Crystal; Space group; System; Theory; Remark; Result
H-passivated Si(100)-2×1 with each dimer atom bonded to one H; -; "reaction [C4H9O3P]H* + MoO2Cl2 → [C4H9O3P]MoO2Cl* + HCl at a full inhibitor layer of butylphosphonic acid (bound by BuPO3H2 + H* → PC4H10O3* + H2; 5.1 per nm²), cell footprint 1.18 nm², gas pressure set to 10 Pa"; transition-state theory on r2SCAN+rVV10; "not checked against measurements; from a constrained structure, not a true saddle; the products lie above the transition state; with estimated vibrations"; "Arrhenius parameter E_a for the rate constant from the adsorbed state at 400 °C 1.37 eV; log₁₀ of the Arrhenius prefactor for the surface reaction starting from the adsorbed state, in s⁻¹, at 400 °C 12.3; log10(k/s⁻¹) from the adsorbed state at 400 °C 2.1; log10 of the reaction probability at 400 °C -14.0"
an isolated pair of neutral He and Kr atoms; -; lowest electronic state found, relative to the separate atoms; scalar-relativistic ωB97M-V; the same calculation in r2SCAN missed its lab check on noble gases' repulsion below 80 eV; "interatomic potential at 2.2 Å 0.460 eV; interatomic potential at 2.4 Å 0.212 eV; interatomic potential at 2.6 Å 0.093 eV; interatomic potential at 2.8 Å 0.038 eV; interatomic potential at 3 Å 0.014 eV"
Cu; Fm-3m; Pb on Cu's site at the extrinsic stacking fault on (111); DFT-r2SCAN; this method missed its lab check; Δγ per 1% of sites (dilute random solution estimate) -8.1 mJ/m²
amorphous Si3N4, surface groups: 4.3 NH2/nm² + 4.3 NH/nm²; -; "MoCl5 adsorbed on a full inhibitor layer of pivalic acid (bound by tBuCOOH + NH2* → C5H9O2* + NH3; 3.4 per nm²), cell footprint 1.16 nm², gas pressure set to 10 Pa"; transition-state theory on optB88-vdW//r2SCAN+rVV10; "not checked against measurements; one patch of a glass that a learned potential made; the slab has a lower form; with estimated vibrations"; log10 of the equilibrium fractional coverage by the intact molecule at 400 °C, ignoring reactions -8.3
cleavage of the Sn(NH2)3–NH2 bond in gas-phase Sn(NH2)4; -; -; r2SCAN-D4//ωB97X-D3(BJ); not checked against measurements; dissociation energy at 0 K 2.78 eV
gas-phase dissociative electron attachment e⁻ + GeH2(PMe3) → GeH2⁻ + PMe3; -; -; PBE0-D3(BJ)//ωB97X-D3(BJ); not checked against measurements; thermodynamic energy threshold E_thr at 0 K 0.47 eV
InN (indium mononitride); P63mc, No. 186; 1/3[-12-10](10-10) slip, slip plane between atomic planes 2.05 Å apart, n = 10×10²⁰ cm⁻³; LDA on r2SCAN geometries; not checked against measurements; γ_us (normal relaxation only) 1457 mJ/m²
hydroxylated α-cristobalite SiO2(101) (single silanols, 4.9 OH/nm²); -; band of the symmetric C-H stretch of CH3 bonded to N (4 modes per cell) at the reacting site after the step O-H* + SiMe2(NMe2)2 → O-SiMe(NMe2)2* + CH4, simulation cell of 1.6 nm²; DFT-PBEsol; "not checked against measurements; the product may have lower forms; rough, from few k-points"; infrared band strength per cell, summed over the two in-plane axes 150 km/mol
gas-phase reaction ScCl → Sc + Cl; -; -; a collision-limit estimate on ωB97M(2)//PBE0-D3(BJ); "not checked against measurements; a ground state's spin is unsure"; "maximum possible log10 k∞ at 200 °C, k∞ in s⁻¹ -31.8; maximum possible log10 k∞ at 300 °C, k∞ in s⁻¹ -23.5; maximum possible log10 k∞ at 400 °C, k∞ in s⁻¹ -17.7"
CsCl-type ruthenium monoaluminide; -; S substitutional on Al; DFT-PBEsol; not checked against measurements; "defect relaxation volume -2.7 Å³; strain derivative of the formation energy under tensile biaxial strain in the (001) plane 38 meV/%; formation energy change per unit tensile strain under [100] uniaxial stress 13 meV/%"
TiN(001)/a-ZrO2/TiN(001) stack; -; "Ti atom (bonded to 5 N at 2.04 to 2.14 Å; in the electrode's outer plane) in a stack"; LAK ΔSCF on r2SCAN geometries; "atoms' shifts narrowly missed their lab check; one small model of the interface; the stack has a lower, rebuilt form"; "Ti 2p3/2 XPS peak position in binding energy (E_F = 0, calibrated to one measured peak) 454.97 eV; Ti 2p core-level shift relative to the mean binding energy inside the electrode -0.02 eV"
the gas-phase reaction ZnMe(NHiPr) → ZnHMe + HN=CMe2; -; -; CCSD(T)//PBE0-D3(BJ); not checked against measurements; H_TS − H_reactants at 298 K, single step 157.3 kJ/mol
H_i in a-In-Ga-Zn-O (In:Ga:Zn = 4:1:1); -; q = -1, H attached to an O that binds Zn at 2.04 Å, In at 2.15 Å and In at 2.18 Å, with the second-nearest O 1.48 Å from H; DFT-r2SCAN; "a learned potential made the glass; this method's wavenumbers just missed their lab check"; "O-H stretching vibration wavenumber without anharmonic correction 2597 cm⁻¹; O–H bond distance 1.023 Å; Q_B(H) 0.64 e"
free pair of neutral hydrogen and niobium atoms; -; lowest electronic state obtained, classical binary collision, repulsive part of the potential only, energy in the centre-of-mass frame; scalar-relativistic r2SCAN; not checked against measurements; "σ_MT(E = 100 eV) 1.10 Å²; σ_MT(E = 300 eV) 0.507 Å²; σ_MT(E = 1000 eV) 0.168 Å²; σ_MT(E = 3000 eV) 0.0531 Å²"
oxygen vacancy with incorporated fluorine near the interface between amorphous Al2O3 and the amorphous In3GaZn2O8 beneath it; -; 1.3 Å into the a-In3GaZn2O8 from interface 1; DFT-r2SCAN; "one site in one model; shallow levels aren't counted"; stable defect charge from VBM to CBM of amorphous In3GaZn2O8 1 e
N_O defect in amorphous InGaZnO4 with a low mass density of 5.24 g cm⁻³; -; O site with Ga–O = 1.87 Å and In–O = 2.11, 2.15 Å before defect formation; DFT-r2SCAN; "a learned potential made the glass; not checked against measurements, and a related check on crystals missed; the RPA puts such levels lower in energy; one site in one model"; (+1/-1) charge transition level below the CBM 0.95 eV